SevenNet-0 (machine-learned potential) run on brownmillerite Sr2In2O5, -1.5% uniaxial strain parallel to [010] finished: ΔE vs. the undeformed cell = 1.357 meV/atom, uniaxial normal stress (compression negative) = -1.774 GPa
DFT (PBEsol) run on orthorhombic Bi2Se3 in Pnma, -1.5% uniaxial strain along [010] finished: ΔE vs. the undeformed cell = 1.188 meV/atom, uniaxial normal stress (compression negative) = -0.917 GPa
PET-OMAD-S+D3(BJ) (machine-learned potential) run on Nb3TeI7 in P3m1, -0.8% uniaxial strain along [11-20] finished: ΔE vs. the undeformed cell = 0.524 meV/atom, uniaxial normal stress (compression negative) = -0.733 GPa
PET-OMAD-S+D3(BJ) (machine-learned potential) run on delafossite YCuO2 in R-3m, +2% biaxial strain in the (0001) plane finished: ΔE vs. the undeformed cell = 7.300 meV/atom, mean in-plane stress σ_∥ (positive = tensile) = 3.839 GPa